DFT results

compound & system & theory & remark & C_Q (e²qQ/h) of ¹¹⁵In [MHz] \\
\hline
non-crystalline In-Zn oxide of metal composition In:Zn = 2:1 & In atom (bonded to 6 O; 3.37 Å from the defect) at an O vacancy (charge +2; the missing O was bonded to 3 In; nearest metals In at 2.0 Å, In at 2.0 Å, In at 2.2 Å, In at 3.4 Å and In at 3.4 Å) & HSE06 on r2SCAN geometries & such values missed their lab check, which had only other elements; a learned potential made the glass & 258 \\